DFT results

1. Pb2SnSe3 (space group Pmmn): LDA volume 26.5 Å3/atom
2. SnAuNi (space group I4/mmm), uniaxially strained by +0.75% along [100]: HSE06 volume 17.3 Å3/atom
3. In3P2As (space group Imm2): r2SCAN volume 26.6 Å3/atom
4. PbZn2SiN4 (space group Pm): PBEsol volume 12.5 Å3/atom